clean C54 TiSi<sub>2</sub>(001) surface, surface Ti atom (bonded to 7 Si, and to Ga and C of the adsorbate; level with the adsorbate-free surface's top heavy atom) beside reacted GaMe3 (split into C2H6Ga (on Si and Ti) and CH3 (on Si and Ti)), at a coverage of 0.64/nm² by RPBE ΔSCF on r²SCAN+rVV10 geometries (remark: its lab check passed, but had no case like this; the thin slab distorts; the surface is metastable, as it has a lower form; other products may be lower) => Ti 2p3/2 binding energy shift relative to the substrate peak 0.57 eV
GaN (wurtzite), Sc content 33.3% of all cation sites, adjacent basal planes filled in turn by Sc, variable-cell relaxation to zero stress, Ga<sub>32</sub>Sc<sub>16</sub>N<sub>48</sub> supercell, single-domain state by r²SCAN (remark: not checked against measurements) => stiffness tensor element c<sub>11</sub> 291 GPa, stiffness tensor element c<sub>12</sub> 121 GPa, stiffness tensor element c<sub>13</sub> 112 GPa, stiffness tensor element c<sub>33</sub> 288 GPa, stiffness tensor element c<sub>44</sub> 60 GPa
one Ti atom on free-standing monolayer h-BN with a four-atom hole (one B and its three neighbours), where it lands, in a periodic sheet of 68 atoms by r²SCAN+rVV10 => energy of the highest occupied state referenced to the atom-side vacuum level -3.23 eV, lowest unoccupied molecular orbital (LUMO) energy with respect to the vacuum on the atom's side of the sheet -2.60 eV
gaseous W(CO)(NO)⁺, cation of: carbonyl(nitrosyl)tungsten by ωB97M-V//ωB97X-D3(BJ) (remark: a ground state's spin is unsure; spin-contaminated) => multiplicity of the most stable spin state 3
amorphous multicomponent oxide with In, Ga and Zn cations in a mole ratio of 1:1:4, H atom (neighbours Zn at 1.80 Å (which has 3 O), Zn at 1.87 Å (4 O); nearest O at 2.13 and 2.31 Å) with the most spin in its sphere at an O vacancy holding two H (charge +1; as two H on metals; the missing O was bonded to 2 In and 2 Zn; nearest metals Zn at 2.0 Å, In at 2.0 Å, Zn at 2.2 Å, In at 2.9 Å and Ga at 3.0 Å) by r²SCAN (remark: a learned potential made the glass; the structure isn't a minimum in HSE06; this form is never the stable one in HSE06) => spin-up minus spin-down s-electron count in the atomic PAW sphere 0.188 electrons
aqueous conversion of [Hf(OH)5(H2O)]⁻ (octahedral, singlet) to [Hf(OH)5(H2O)2]⁻ (pentagonal bipyramidal, singlet), atom balance closed with H2O(liq) by r²SCAN-D4/SMD//B3LYP-D4 with no outer waters (remark: not checked against measurements) => standard Gibbs free energy change at 25 °C 27.6 kJ mol⁻¹
gas-phase dissociative ionization e⁻ + Ru(Me-amd)2(CO)2 → Ru(Me-amd)2(CO)⁺ + CO + 2 e⁻, Me-amd: N,N'-dimethylacetamidinato by ωB97M-V//ωB97X-D3(BJ) (remark: not checked against measurements) => 0 K thermochemical threshold energy 8.09 eV
InGaZnO<sub>4</sub> (amorphous, low density, 5.24 g/cm³), Ga atom (with a share of the trapped electrons; neighbours O at 1.86, 1.89 and 1.95 Å; nearest metal Ga at 2.58 Å; 1.44 Å from the defect) at an O vacancy holding one H (charge -1; as H on metal; the missing O was bonded to 2 Ga and 1 Zn; nearest metals Ga at 1.4 Å, Ga at 1.4 Å, Zn at 1.9 Å, Ga at 3.8 Å and In at 3.8 Å) by HSE06 on r²SCAN geometries (remark: such values missed their lab check; a learned potential made the glass; metals trap two of the electrons, and in HSE06 such forms are almost never as stable as charge +1) => ⁷¹Ga C_Q -17.6 MHz, η<sub>Q</sub> 0.59
D513 Cu2Al3(11-20) roughened by a half-monolayer strip of its own atoms between two straight steps, inter-step distance around 14.2 Å, slab cross-section 142 Å² by LAK + Boltzmann transport (remark: the same calculation in r2SCAN missed its lab check on pure metals) => surface diffuseness 1 − p (0 = fully specular) 0.620, current-direction-averaged slope of film resistivity versus inverse thickness per surface, thick-film limit 17.63 μΩ cm nm, surface-scattering resistivity × thickness per surface of a thick film, for transport along the steps in the [0001] direction 21.30 μΩ cm nm, Δρ·d per surface (thick-film limit, current along [1-100], across the steps) 13.92 μΩ cm nm
isolated neutral Fe–Co diatomic system, pair potential normalized to the Coulomb repulsion of the bare nuclei, lowest electronic state obtained by scalar-relativistic r²SCAN (remark: not checked against measurements; r2SCAN's free Co atom has a configuration that isn't the lowest in CCSD(T)) => ratio of the interatomic potential to the unscreened nuclear Coulomb repulsion at 1.4 Å 0.000778, ratio of the interatomic potential to the unscreened nuclear Coulomb repulsion at 1.5 Å 0.000336, ratio of the interatomic potential to the unscreened nuclear Coulomb repulsion at 1.6 Å 4.58e-05, ratio of the interatomic potential to the unscreened nuclear Coulomb repulsion at 1.8 Å -0.000261, ratio of the interatomic potential to the unscreened nuclear Coulomb repulsion at 2 Å -0.000388
wz-GaN:Ca,Hf with 8.33% Ca and 8.33% Hf as percentages of all cation sites, (0001) film, 0% epitaxial strain, one Ga<sub>40</sub>Ca<sub>4</sub>Hf<sub>4</sub>N<sub>48</sub> SQS supercell, single-domain state by r²SCAN (remark: not checked against measurements) => piezoelectric stress constant e33 1.06 C m⁻², piezoelectric stress constant e31 -0.43 C m⁻², piezoelectric stress constant e15 -0.29 C m⁻², e31,f piezoelectric coefficient of a substrate-clamped film -0.81 C m⁻²
(3-dimethylaminopropyl)dimethylindium adsorbed on bare Cu(111), coverage 1.14 per nm², intact by r²SCAN+rVV10 in VASP (remark: this method missed its lab check; partly dissociated, with a bond stretched by over 18%; at best metastable, as a reacted form is lower in r2SCAN+rVV10) => adsorption energy (negative if bound) -1.41 eV
F at the coincidence interface of Ir(111) with Si-terminated 3C-SiC(111), one solute atom per 0.77 nm², matched at 4:3 surface cells, rotated by 30°, SiC strained by 1.9% and 1.9% by r²SCAN (remark: not checked against measurements; an idealized interface, with no sites tried inside the SiC; the conductor would break within itself first) => free-surface segregation energy in iridium, solute on the Ir fracture surface, referenced to a bulk substitutional site (negative if bound) -4.35 eV
amorphous In-Ga-Zn oxide (In:Ga:Zn = 4:2:3), Zn atom (bonded to 4 O; 3.43 Å from the defect) at interstitial H (charge -1; as H on metal; nearest metals In at 1.9 Å, Ga at 2.0 Å, Ga at 2.1 Å, Ga at 2.8 Å and Zn at 3.4 Å) by HSE06 on r²SCAN geometries (remark: such values missed their lab check; a learned potential made the glass; usually not the lowest form at this charge) => ⁶⁷Zn quadrupolar coupling constant C_Q -20.8 MHz
Cl on O's site in amorphous Ga-Zn oxide (Ga:Zn = 1:1), at an O site originally bonded to Ga at 1.83 Å, Ga at 1.88 Å, Zn at 1.99 Å, Fermi level at the conduction band minimum, against ½Cl2 and ½O2 by HISS (remark: a learned potential made the glass; not checked against measurements; one site in one model) => formation energy at charge -1 2.63 eV
isolated neutral Si–Ga diatomic system, lowest-lying electronic state obtained by scalar-relativistic r²SCAN => ε<sub>HOMO</sub>(R = 1.8 Å) -4.92 eV, ε<sub>HOMO</sub>(R = 2 Å) -4.92 eV, ε<sub>HOMO</sub>(R = 2.2 Å) -5.06 eV
ruthenium monosilicide in Pm-3m, one F atom captured by the Si monovacancy, F coordination: 8 Ru + 6 Si, incl. E<sub>f</sub> of the Si vacancy, μ_F from F<sub>2</sub>(g), μ_Si from elemental Si by PBEsol on rescaled r²SCAN geometries (remark: not checked against measurements) => solution energy without ZPE correction 0.41 eV, E<sub>sol</sub> incl. r2SCAN ZPE 0.42 eV
GaN(0001)-(2×2):H with N adatoms, reaction H(g) + H* → H2(g) (abstraction by a radical) at a surface N adatom, lateral cell area of 1.05 nm² by HSE06-D3(BJ)//r²SCAN+rVV10 (remark: not checked against measurements) => E<sub>ads</sub> of the unreacted molecule (negative = bound) 0.01 eV, reaction energy from separated reactants to separated products 0.43 eV, reaction energy ΔE, separated reactants → adsorbed products (before desorption) 0.36 eV, ΔE<sub>des</sub> of the gaseous product 0.07 eV
β-Pd<sub>2</sub>As, geometry optimized at the r²SCAN level by LAK => ⟨v<sub>F</sub>⟩ 5.05 ×10⁵ m/s
gas-phase reaction SiI3N(C(CH3)(NCH3))(CH3) → SiI3NHCH3 + CH3NCCH2 by r²SCAN+rVV10//PBE0-D3(BJ) (remark: not checked against measurements) => ΔH<sub>rxn</sub> at 298 K 164.8 kJ mol⁻¹
an O vacancy near the interface of amorphous HfO2 on amorphous InGaZnO4, 0.0 Å into the amorphous HfO2 from interface 1, total charge +2, reaction: H in the O vacancy + H on a nearby anion → the vacancy + H2 by r²SCAN + harmonic transition-state theory (remark: one path at one site in one model; may include a change elsewhere in the stack; the products have a lower arrangement; only H's modes are counted; no tunnelling; not checked against measurements) => k<sub>r</sub>,H/k<sub>r</sub>,D at 125 °C 2.1, k<sub>r</sub>,H/k<sub>r</sub>,D at 400 °C 2.0
gaseous IrCp(cod), name: (1,5-cyclooctadiene)(cyclopentadienyl)iridium by ωB97X-D3(BJ) => Hirshfeld partial charge on iridium 0.19 e, Cp ligand charge (Hirshfeld) 0.00 e, Hirshfeld charge on the 1,5-cyclooctadiene ligand -0.19 e
wz-Al<sub>0.67</sub>Sc<sub>0.33</sub>N:Mg,Ti with 2.08% Mg and 2.08% Ti as percentages of all cation sites, fully relaxed, single Al<sub>30</sub>Sc<sub>16</sub>TiMgN<sub>48</sub> SQS, single domain by LDA (remark: the same calculation in r2SCAN+rVV10 missed its lab check) => piezoelectric charge coefficient (d33) 40.2 pm/V, piezoelectric charge coefficient (d31) -13.9 pm/V, piezoelectric charge coefficient (d15) -2.4 pm/V, piezoelectric strain coefficient d33,f of a laterally clamped film, along c 17.47 pm/V
extra H atom at an interstitial site near the amorphous Al<sub>2</sub>O<sub>3</sub>/amorphous InGaZnO<sub>4</sub> interface, 0.4 Å deep in the amorphous InGaZnO<sub>4</sub> measured from interface #2, number of bonds: 1 to O for charge +1 e, 1 to In for charge -1 e by HSE (remark: one site in one model; one charge is only metastable; the glass itself may hold the carrier; its depth differs with its charge; this method missed its lab check; includes rebonding) => mass-weighted displacement ΔQ between charge states +1 and -1 20.6 amu^½ Å
B1 niobium carbide by GGA-PBEsol (remark: not checked against measurements) => (ħω_p)² 57.5 eV²
amorphous In-Zn oxide (In:Zn = 1:3), O atom (bonded to 3 In and 1 Zn at 2.04 to 2.26 Å), defect-free, quenched sample 4 by HSE06 on r²SCAN geometries (remark: such values missed their lab check; a learned potential made the glass) => ¹⁷O quadrupole coupling C_Q (eQV_zz/h) 2.59 MHz
aqueous cleavage of the Sn-O bond of Sn(OH)3-OIn(OH)2(H2O) (a cluster model of an oxide of In, Ga, Zn or Sn, such as IGZO or ITO) by water, hydrolysis in pure H₂O, 3 explicit waters in addition to the reactants by ωB97M-V/C-PCM//B3LYP-D4 (remark: this method missed its lab check; the change with temperature is unreliable; the metal has fewer neighbors than in many solids, so may react far more easily than its film; the metal may hold too few waters; ωB97M-V's barriers on metals are below measured ones; forms with a further bridge, which can be much lower, were left out) => decadic logarithm of the Eyring–Polanyi rate per bond in s⁻¹ at 80 °C in neat water 4.3, decadic logarithm of the Eyring–Polanyi rate per bond in s⁻¹ at 160 °C in neat water 5.7
a single Ni adatom on one layer of pseudomorphic Ni on Co(0001) by RPBE (remark: the same calculation in r2SCAN+rVV10 missed its lab check on metal adatoms; the added element's arrangement is assumed) => adsorption energy referenced to the isolated gas-phase atom (negative if bound) -3.023 eV
gaseous BBr2, name: boron dibromide by ωB97M-V without VV10//ωB97X-D3(BJ) (remark: not checked against measurements) => orientationally averaged static electronic polarizability 8.94 Å^3
Au<sub>2</sub>Be in I4/mmm by HSE (remark: not checked against measurements) => A<sub>FS</sub> (sum of spin-up and spin-down) 35.5 Å⁻², ⟨v<sub>F</sub>⟩ 14.7 ×10⁵ m/s, electronic density of states at the Fermi energy, N(E<sub>F</sub>) 0.220 states/(eV atom)
α-silicon nitride, silicon-site rhenium, Wyckoff position 6c, 4-fold coordinated by N, mean distance 1.74 Å, elemental reservoirs by r²SCAN with HSE06 band edges (remark: not checked against measurements) => defect formation enthalpy with the Fermi energy at midgap 5.84 eV, favoured charge state with the Fermi energy at the middle of the band gap 0.00 e
amorphous SiO<sub>2</sub> film surface with an areal OH density of 4.1/nm², reaction WF6 → WF5* + F* at a full inhibitor layer of acetic acid (bound by AcOH + OH* → C2H3O2* + H2O; 3.4 per nm²), less one molecule per cell,, slab cell with a surface area of 1.45 nm² by r²SCAN+rVV10 (remark: one patch of a glass that a learned potential made; the slab has a lower form) => QTAIM charge of the reacting Si atom at the transition state 3.33 e, QTAIM charge of the reacting O atom at the transition state -1.41 e, QTAIM charge of the reacting W atom at the transition state 3.46 e, QTAIM charge of the reacting F atom at the transition state -0.84 e